{"compound": "FeB-type TiSi", "space_group": "Pnma", "system": "Mg substituting for Ti, 25% Mg", "method": "LDA", "electronic density of states near the Fermi level (within about 0.4 eV) [states/eV per atom]": 0.561}